When LiMnF4 [C2/m] is calculated with r2SCAN+U, the cell volume per atom is 11 Å3/atom. When MgMnCo3Ge(11-23) [P6_3mc] is calculated with r2SCAN+rVV10, the γ_surf is 2.1 J/m². When Ca4IrAlSi2(100) [I4/mcm] is calculated with DFT-r2SCAN, the work function Φ is 3.1 eV. When SrAgAl [Pmmn] is calculated with DFT-r2SCAN, the density is 4.62 g cm⁻³, the cohesion energy is 2.99 eV atom⁻¹ and the DOS at the Fermi level is 0.685 per eV per atom. When VZnC [P2/m] is calculated with DFT-r2SCAN, the heat of formation is -0.3 eV atom⁻¹. When stibnite antimony(III) sulfide [Pnma] is calculated with DD-RSH-CAM with spin-orbit coupling, the theoretical E_gap is 1.7 eV. Measurements on Sb2S3 (Pnma) find a band gap of 1.7 eV (0 K). When Tl2NiGeO5 [P1] is calculated with r2SCAN+U, the heat of formation is -1.3 eV atom⁻¹. We ran r2SCAN+rVV10 on Zn2SiAs4 [I4_1/amd] and found that its magnetization M is 0.0 μ_B/atom. When Mn4RuOsZn2C [Pmmm] is calculated with DFT-r2SCAN, the heat of formation is 0.0 eV atom⁻¹. We ran DFT-r2SCAN on Co4Ni4Pd [Cmcm] and found that its heat of formation is 0.0 eV atom⁻¹. We ran r2SCAN+DMFT at 600 K with a fixed double counting on HfMnP [Pnma] (double counting: fixed, bands: r2scan, kelvin: 600) and found that its magnetic-ion character at the poorer band edge in DMFT, set to 0 if gapless or if a wide band determines the gap is 0.00 %. We ran DFT-r2SCAN on MgHfAl [P3] (remark: the magnetic order is undecided) and found that its magnetization M is 0.0 μ_B/atom. When CrVF8 [P2_1/c] is calculated with r2SCAN+U, the heat of formation is -2.9 eV atom⁻¹. When Al2GeSiTe6 [R-3] is calculated with r2SCAN+rVV10, the density is 5.23 g cm⁻³, the energy relative to competing phases is -3 meV/atom and the cohesion energy is 3.45 eV atom⁻¹. We ran r2SCAN+rVV10 on Cu18Zn2O15 [C2] and found that its density is 6.07 g cm⁻³, its energy relative to competing phases is 58 meV/atom, its cohesion energy is 4.17 eV atom⁻¹ and its DOS at the Fermi level is 0.00 per eV per atom. When Ta2Mn4Al3C3 [Cmcm] is calculated with DFT-r2SCAN, the bulk modulus B_0 is 149 GPa. We ran DFT-PBEsol on LaMgCo2 [Pmma] and found that its density is 6.23 g cm⁻³, its energy relative to competing phases is 25 meV/atom and its DOS at the Fermi level is 1.15 per eV per atom. We ran r2SCAN+rVV10 on Cu4AlP2 [R-3m] and found that its magnetization M is 0.0 μ_B/atom. We ran DFT-r2SCAN on Zr2(CN2)N2 [P-3m1] and found that its bulk modulus B_0 is 170 GPa. When Ni2TeS2 [Pbcn] is calculated with r2SCAN+rVV10, the theoretical E_gap is 0.0 eV. When Y5FeRu [Cc] is calculated with DFT-r2SCAN, the heat of formation is -0.1 eV atom⁻¹. We ran DFT-r2SCAN on CaMn2Co5 [R-3m] and found that its heat of formation is 0.0 eV atom⁻¹. We ran r2SCAN+U+rVV10 on Co(CO3)F [C2/c] and found that its cell volume per atom is 10 Å3/atom. We ran DFT-r2SCAN on CoIn2AlO6 [Amm2] and found that its heat of formation is -2.0 eV atom⁻¹.